DFT results

the reaction CH3CHO* → CH2CHO* + H* on Mo(110)
functional: RPBE//rev-vdW-DF2
remark: not checked against measurements
reaction energy relative to isolated adsorbed species, without coadsorbate interactions: -0.34 eV

the reaction Ru(C2H5)* + O* → Ru(CH3CH)* + OH* on Ru(10-15)
functional: optB88-vdW//rev-vdW-DF2
remark: this method puts whole depositions too far uphill
reaction energy relative to isolated adsorbed species, without coadsorbate interactions: 0.12 eV